Relaxed structures from a DFT study of one Zr atom on free-standing monolayer h-BN with a four-atom hole (one N and its three neighbours) whose 6 rim atoms each carry one H

They can include metastable forms and reference structures, such as a clean host or a free molecule. Learned potentials proposed many of the starting structures, and made any amorphous part.

A slab (B33H6N35Zr, net moment 2 μB), relaxed in r2SCAN+rVV10:
75
Lattice="14.9964 0 0 -7.4982 12.9873 0 0 0 14" pbc="T T F"
H 1.974 0.163 5.64
H 1.128 1.628 5.64
N 1.205 2.305 6.385
N -4.9 12.878 6.385
H 13.694 1.306 6.471
H 7.978 11.208 6.474
B 3.796 0.697 6.676
N 3.744 2.162 6.679
N -1.293 2.292 6.678
B 2.501 2.939 6.676
B -0.044 2.976 6.717
N -6.16 10.723 6.682
B -4.943 11.462 6.719
B 4.999 2.886 6.934
N 2.502 4.361 6.93
N -2.471 12.974 6.932
B 6.261 0.717 7.07
N 6.246 2.163 7.053
B 12.479 2.905 7.109
N 4.996 4.328 7.052
N -0.006 4.365 7.067
B 1.252 5.074 7.075
B 3.752 5.064 7.069
B 8.755 9.355 7.111
N -3.722 10.8 7.069
B -2.478 11.535 7.077
N 7.503 0 7.218
B 7.496 2.884 7.193
N 7.495 4.327 7.225
B 6.246 5.05 7.193
B -1.256 5.066 7.236
N 1.251 6.502 7.239
N 3.751 6.498 7.218
B -3.739 9.366 7.238
N -1.242 10.82 7.24
B 8.75 0.72 7.305
N 8.747 2.164 7.29
N 11.26 2.158 7.345
B 10.003 2.881 7.325
N -2.504 4.341 7.264
N 9.996 4.327 7.32
B 8.745 5.049 7.297
B 11.244 5.053 7.349
N -1.249 6.5 7.344
N 6.248 6.493 7.29
N 8.745 6.494 7.321
B 0.001 7.219 7.321
B 2.502 7.219 7.274
B 4.999 7.218 7.305
B 7.496 7.223 7.327
B 9.998 7.211 7.35
N -4.991 8.649 7.265
N -2.494 8.655 7.345
N 7.499 8.673 7.347
B -1.246 9.379 7.322
B 0.004 11.544 7.275
N 9.992 0 7.43
N -3.749 6.494 7.395
B -2.499 7.215 7.377
N 0.001 8.659 7.357
N 2.497 8.656 7.368
N 4.995 8.653 7.43
B 1.25 9.38 7.368
N 1.246 10.822 7.369
B 3.744 9.374 7.452
N 3.728 10.811 7.541
B 2.492 11.543 7.452
B 11.241 0.72 7.555
B 6.244 9.375 7.557
B 4.957 11.52 7.798
N 6.171 10.768 7.889
N 4.913 12.948 7.887
H 13.254 0.44 8.175
H 7.008 11.258 8.177
Zr 1.815 1.048 8.36

A slab (B33H6N35Zr, net moment 2 μB), relaxed in r2SCAN+rVV10:
75
Lattice="14.9964 0 0 -7.4982 12.9873 0 0 0 14" pbc="T T F"
H 1.292 1.387 5.44
N 1.278 2.337 5.771
H 13.74 1.25 6.109
B 0.03 2.939 6.128
B 2.525 2.929 6.189
N -1.232 2.246 6.277
N 3.747 2.173 6.38
N 2.516 4.355 6.434
B 5.001 2.891 6.529
N 0.009 4.356 6.459
B 1.274 5.077 6.507
N 5.007 0.002 6.57
B 3.757 0.73 6.557
B 6.254 0.723 6.595
N 6.252 2.168 6.609
N 5.009 4.335 6.61
B -1.247 5.076 6.629
B 3.763 5.062 6.601
N 1.256 6.505 6.635
N 7.501 0 6.658
B 7.502 2.886 6.716
B 12.497 2.87 6.655
N -2.487 4.328 6.728
N -1.247 6.509 6.682
N 3.755 6.497 6.739
B 0.004 7.226 6.672
B 2.506 7.219 6.727
N 0.001 8.661 6.707
B -1.249 9.382 6.717
N -3.726 10.812 6.749
N -1.244 10.823 6.679
H 7.947 11.293 6.703
B -2.49 11.546 6.667
B 0.002 11.544 6.692
B 8.748 0.716 6.755
N 11.261 2.136 6.828
N 8.753 2.161 6.767
B 10.009 2.871 6.806
N 7.505 4.329 6.778
N 10.007 4.321 6.825
B 6.255 5.053 6.765
B 11.249 5.051 6.828
B -2.498 7.219 6.779
N -2.496 8.656 6.77
N 2.495 8.654 6.812
B -3.745 9.375 6.818
B 1.249 9.379 6.76
N -6.186 10.796 6.84
N 1.245 10.819 6.767
B -4.968 11.533 6.784
N -4.939 12.959 6.753
B 8.753 5.049 6.85
N -3.743 6.49 6.861
N 6.252 6.492 6.906
N 8.75 6.493 6.937
B 4.999 7.212 6.892
B 10.002 7.213 6.929
N -4.994 8.653 6.939
B 2.485 11.535 6.909
N 2.487 12.977 6.889
H 1.713 0.469 6.98
B 7.497 7.221 7.006
B 3.735 9.366 6.987
B 8.748 9.376 6.993
B 11.225 0.704 7.07
N 4.984 8.643 7.051
N 3.715 10.803 7.076
N 7.49 8.666 7.155
B 6.216 9.351 7.321
B 4.913 11.503 7.461
N 4.875 12.936 7.497
N 6.091 10.729 7.724
H 13.172 0.452 7.864
H 6.884 11.183 8.145
Zr -0.822 3.273 8.56

A slab (B33H6N35Zr), relaxed in r2SCAN+rVV10:
75
Lattice="14.9964 0 0 -7.4982 12.9873 0 0 0 14" pbc="T T F"
H 1.225 1.441 5.162
N 1.229 2.34 5.614
H 13.691 1.287 5.709
N -1.286 2.275 5.909
B -0.034 2.969 5.896
B 2.485 2.934 6
N 3.721 2.178 6.161
N -0.022 4.37 6.223
N 2.485 4.355 6.244
N 4.988 0.01 6.343
B 3.75 0.747 6.346
B 4.979 2.899 6.306
B 12.477 2.9 6.305
B 1.231 5.076 6.289
N 7.484 0.009 6.413
B 6.239 0.733 6.365
N 6.23 2.176 6.381
N 4.982 4.34 6.394
N 12.477 4.343 6.421
B -1.272 5.068 6.377
B 3.732 5.065 6.394
N 1.231 6.509 6.421
N -3.737 10.808 6.422
N -1.261 10.829 6.417
B -2.501 11.549 6.394
B -0.014 11.552 6.44
B 8.733 0.728 6.503
N 8.735 2.172 6.521
B 7.483 2.895 6.48
B 9.994 2.886 6.545
N 7.48 4.337 6.545
B 6.23 5.059 6.54
B 11.231 5.056 6.545
N -1.27 6.505 6.471
N 3.729 6.501 6.518
B -2.518 7.218 6.541
B -0.02 7.225 6.456
B 2.479 7.223 6.504
N -2.515 8.659 6.516
N -0.021 8.666 6.474
B -3.761 9.372 6.547
B -1.267 9.385 6.465
B 1.228 9.386 6.517
N 1.226 10.828 6.513
H 7.913 11.285 6.496
B -4.973 11.521 6.496
N 9.973 0.004 6.621
H 1.662 0.486 6.558
N 11.252 2.159 6.551
N 9.982 4.333 6.558
B 8.731 5.056 6.606
N 11.229 6.499 6.605
N 2.473 8.661 6.573
B 2.467 11.548 6.642
N -4.962 12.962 6.551
N 6.228 6.499 6.679
N 8.727 6.501 6.703
B 4.974 7.218 6.661
B 9.98 7.216 6.688
N 9.981 8.662 6.704
B 3.713 9.375 6.732
N -6.209 10.82 6.691
B 11.219 0.724 6.784
B 7.475 7.225 6.781
N 4.963 8.651 6.803
B 8.728 9.373 6.809
N 3.694 10.813 6.801
N 7.47 8.672 6.942
B 6.19 9.365 7.08
B 4.895 11.518 7.171
N 4.868 12.951 7.191
N 6.071 10.747 7.444
H 13.197 0.451 7.496
H 6.828 11.211 7.944
Zr -5.605 12.186 8.838

A slab (B33H6N35Zr), relaxed in r2SCAN+rVV10:
75
Lattice="14.9964 0 0 -7.4982 12.9873 0 0 0 14" pbc="T T F"
H 1.996 0.111 5.587
H 1.097 1.672 5.587
H 13.644 1.46 6.059
H 8.087 11.084 6.058
N 1.199 2.29 6.444
N -4.915 12.878 6.444
B 3.77 0.703 6.721
N 3.742 2.159 6.715
N -1.275 2.271 6.699
B 2.495 2.911 6.721
N -6.168 10.745 6.699
B -0.031 2.99 6.755
B -4.924 11.463 6.755
B 4.993 2.881 6.945
N 2.5 4.329 7.01
N -2.498 12.985 7.01
Zr 0.301 0.173 7.124
B 6.251 0.721 7.103
N 6.245 2.164 7.063
B 12.488 2.897 7.147
N 4.998 4.324 7.063
B 3.752 5.051 7.103
B 8.754 9.364 7.147
N 7.498 0.001 7.232
B 7.497 2.884 7.192
N 7.497 4.327 7.223
N -0.005 4.361 7.151
B 6.247 5.048 7.192
B 1.255 5.061 7.155
N 3.751 6.49 7.232
N -3.723 10.8 7.15
B -2.487 11.541 7.154
B 8.75 0.719 7.299
N 8.749 2.163 7.286
B 10.005 2.878 7.332
N -2.499 4.331 7.325
N 9.998 4.324 7.342
B 8.746 5.048 7.307
B -1.255 5.063 7.306
N 1.254 6.494 7.295
N 6.249 6.493 7.285
N 8.746 6.494 7.341
B 2.503 7.215 7.298
B 5 7.216 7.299
B 7.497 7.223 7.332
N -4.996 8.655 7.325
B -3.74 9.367 7.305
N -1.246 10.824 7.295
B 0.003 11.545 7.298
N 9.996 -0.001 7.417
N 11.266 2.153 7.356
B 11.246 5.049 7.394
N -1.249 6.497 7.41
N 11.247 6.492 7.447
B -2.499 7.214 7.438
B 0.003 7.215 7.374
B 9.997 7.212 7.394
N -2.495 8.655 7.409
N 0.002 8.658 7.393
N 2.499 8.654 7.369
N 4.999 8.655 7.417
N 7.499 8.677 7.355
B -1.247 9.38 7.374
B 1.251 9.379 7.379
B 3.747 9.375 7.439
N 1.248 10.822 7.369
B 2.496 11.542 7.439
N 3.736 10.813 7.527
B 11.245 0.716 7.564
B 6.244 9.378 7.564
B 4.957 11.518 7.833
N 6.175 10.766 7.947
N 4.915 12.949 7.947
H 13.189 0.448 8.413
H 6.985 11.195 8.411

A slab (B33H6N35Zr, net moment 2 μB), relaxed in r2SCAN+rVV10:
75
Lattice="14.9964 0 0 -7.4982 12.9873 0 0 0 14" pbc="T T F"
H 1.25 1.306 5.664
H 13.657 1.28 5.692
N 1.228 2.277 5.939
N 13.677 2.27 5.881
B -0.056 2.929 6.013
B 2.509 2.884 6.28
B 12.465 2.889 6.339
N -0.019 4.345 6.346
N 3.749 2.144 6.388
B 1.242 5.072 6.44
B 6.255 0.709 6.516
N 6.248 2.154 6.539
B 4.996 2.872 6.497
N 2.492 4.331 6.452
N 12.478 4.33 6.494
B -1.28 5.059 6.481
N 1.242 6.501 6.534
N -2.487 12.97 6.515
N 0.004 12.975 6.55
B 3.765 0.706 6.564
B 8.748 0.709 6.623
N 11.257 2.143 6.618
N 8.747 2.153 6.639
B 7.496 2.876 6.62
B 10 2.87 6.642
N 4.993 4.318 6.582
B 3.751 5.047 6.586
B 11.234 5.044 6.645
N -1.26 6.489 6.581
B -0.01 7.214 6.572
B 2.493 7.21 6.643
N -0.006 8.649 6.607
B -1.255 9.368 6.621
N -1.243 10.808 6.588
N 1.244 10.81 6.646
B -2.487 11.527 6.601
B 0.001 11.532 6.584
N 7.491 4.319 6.686
N 9.989 4.317 6.661
B 6.242 5.041 6.702
B 8.739 5.042 6.729
N 3.74 6.483 6.68
N 11.239 6.483 6.728
B -2.51 7.205 6.668
N -2.501 8.642 6.674
N 2.489 8.645 6.711
B -3.749 9.358 6.739
B 1.243 9.369 6.652
N -3.722 10.794 6.692
H 7.959 11.295 6.682
N 2.492 12.974 6.732
N 6.239 6.481 6.834
N 8.736 6.485 6.831
B 4.988 7.201 6.818
B 9.99 7.202 6.822
N -6.182 10.787 6.819
B -4.959 11.514 6.778
B 2.485 11.531 6.768
N -4.924 12.938 6.809
B 11.235 0.709 6.868
B 7.486 7.211 6.919
N 9.995 8.641 6.859
B 3.729 9.361 6.877
B 8.742 9.364 6.931
N 3.714 10.8 6.937
N 4.976 8.635 6.955
N 7.481 8.656 7.074
H 1.756 0.432 7.154
B 6.207 9.346 7.224
B 4.915 11.509 7.299
N 4.893 12.944 7.274
H 13.214 0.466 7.565
N 6.081 10.73 7.603
H 6.862 11.185 8.046
Zr 0.998 3.194 8.336

A slab (B33H6N35Zr), relaxed in r2SCAN+rVV10:
75
Lattice="14.9964 0 0 -7.4982 12.9873 0 0 0 14" pbc="T T F"
H 13.617 1.564 5.514
H 1.267 1.429 5.59
N 1.248 2.299 6.13
N -1.26 2.227 6.327
B 0.004 2.965 6.377
H 8.072 11.179 6.354
B 2.513 2.904 6.524
N 3.746 2.156 6.676
B 3.762 0.711 6.807
B 6.265 0.712 6.82
N 6.259 2.157 6.84
B 5.004 2.877 6.794
B 12.507 2.885 6.791
N 0.01 4.346 6.752
N 2.513 4.33 6.753
B 1.266 5.055 6.814
N -2.481 12.976 6.799
B 8.764 0.712 6.95
B 7.511 2.878 6.93
N -2.485 4.319 6.934
N 5.012 4.321 6.875
B 3.764 5.045 6.884
B -1.239 5.05 6.902
N 1.265 6.488 6.942
N -1.226 10.811 6.943
B -2.472 11.533 6.918
B 0.018 11.535 6.928
N 0.019 12.979 6.876
Zr 14.67 0.181 6.992
N 11.284 2.142 7
N 8.767 2.155 6.963
B 10.019 2.872 6.999
N 7.512 4.32 6.998
N 10.014 4.316 7.036
B 6.261 5.042 6.997
N -1.235 6.485 7.006
N 3.764 6.484 6.998
B 0.015 7.207 6.986
B 2.514 7.205 7
N 0.016 8.648 7.002
B -1.233 9.369 7.003
B 1.263 9.369 7.017
N -6.187 10.797 6.988
N -3.707 10.797 7
N 1.263 10.813 6.997
B -4.947 11.513 6.997
N -4.947 12.945 7.003
B 8.76 5.042 7.066
B 11.262 5.04 7.05
N -3.733 6.48 7.125
N 6.261 6.484 7.118
B -2.483 7.202 7.075
B 5.01 7.204 7.111
N -2.479 8.642 7.061
N 2.511 8.645 7.058
B -3.727 9.36 7.084
B 2.503 11.533 7.1
N 2.514 12.978 7.066
B 11.252 0.712 7.209
N 8.759 6.486 7.156
B 7.507 7.213 7.2
B 10.013 7.203 7.179
N -4.981 8.646 7.2
N 5.004 8.644 7.242
B 3.752 9.361 7.185
B 8.763 9.372 7.186
N 3.738 10.804 7.247
N 7.503 8.663 7.316
B 6.24 9.358 7.468
H 1.849 0.407 7.632
B 4.931 11.499 7.62
N 4.938 12.963 7.674
N 6.132 10.756 7.861
H 6.895 11.173 8.402
H 12.951 0.409 8.486
